| Crystal | Symmetry | System | Theory | Remark | Surface energy [J/m2] | measured |
|---|---|---|---|---|---|---|
| NbCo3 | No. 194 | (10-10) surface, 9.0 Å thick film | r2SCAN meta-GGA | doubtful: it includes the strain energy of another functional's geometry | 3.0 | - |
| ordered Cd0.8Hg0.2Te | No. 44 | (100) surface, 4.6 Å thick film | DFT (PBEsol) | - | 0.2 | - |
| cubic CdS | No. 216 | (110) surface, 18.6 Å thick film | Stillinger-Weber (force field) | - | 0.9 | - |
| alpha-LiIO3 | - | (10-10) surface, 14.0 Å thick film | DFT (PBEsol) | - | 0.5 | - |
| GaAlSb2 | Cm | (010) surface, 11.0 Å film | DFT (PBE) | - | 0.5 | - |
| ordered Sn0.5Ge0.5O2 | No. 65 | (100) surface, 12.9 Å thick film | TPSS | doubtful: it includes the strain energy of another functional's geometry | 1.1 | - |
| thortveitite (Sc2Si2O7) | No. 12 | (110) surface, 10.3 Å thick film | DFT (PBE) | - | 0.8 | - |
| SrGaAl | No. 187 | (11-20) surface, 4.4 Å thick film | DFT (PBEsol) | - | 0.9 | - |
| TaS | No. 187 | (11-20) surface, 6.5 Å thick film | BLYP | doubtful: it includes the strain energy of another functional's geometry | 0.7 | - |
| Pb3S2Se | P-3m1 | (11-20) surface, 8.4 Å film | PET-MAD-S 1.6 (machine-learned potential) | - | 0.3 | - |
| rutile GeO2 | P42/mnm | (100) surface, 6.6 Å film | TPSS | doubtful: it includes the strain energy of another functional's geometry | 0.9 | - |
| AlTaCSi | No. 160 | (11-20) surface, 9.1 Å thick film | DFT (PBEsol) | - | 2.1 | - |
| FeSnAs | No. 31 | (100) surface, 4.5 Å thick film | PET-OMat-S (machine-learned potential) | - | 0.8 | - |
| Cu3Pt | Pm-3m | (111) surface, 4.2 Å film | PET-OMat-S (machine-learned potential) | - | 1.5 | - |
| umangite (Cu3Se2) | - | (100) surface, 12.8 Å thick film | r2SCAN meta-GGA | doubtful: it includes the strain energy of another functional's geometry | 1.1 | - |
| TiVS2 | Pmc21 | (010) surface, 11.6 Å film | DFT (PBEsol) | - | 1.8 | - |
| CdScInO4 | No. 160 | (11-20) surface, 3.5 Å thick film | DFT (PBE) | - | 0.8 | - |
| rutile-type IrO2 | - | (100) surface, 9.1 Å thick film | MACE-MPA-0 (machine-learned potential) | - | 1.7 | - |
| rock-salt CaSe | No. 225 | (001) surface, 11.8 Å thick film | DFT (PBE) | doubtful: it includes the strain energy of another functional's geometry | 0.4 | - |
| L12 Ag3Au | Pm-3m | (111) surface, 9.4 Å film | EAM (force field) | - | 0.9 | - |
| Ca6AuMg | No. 12 | (100) surface, 17.7 Å thick film | SevenNet-l3i5 (machine-learned potential) | - | 0.2 | - |
| cubic BN | - | (110) surface, 16.7 Å thick film | non-SCC DFTB+LJ (tight binding) | - | 1.7 | - |
| α-cristobalite SiO2 | No. 92 | (001) surface, 8.9 Å thick film | PW91 | doubtful: it includes the strain energy of another functional's geometry | 1.9 | SiO2 (phase not stated): mean surface energy 0.2577 J/m² (powder, filler surface in air, sum of dispersion and polar components, gravimetric wetting measurement) |
| ordered Zr0.5Ti0.5Si2 | No. 38 | (010) surface, 3.6 Å thick film | optB88-vdW | doubtful: it includes the strain energy of another functional's geometry | 2.1 | - |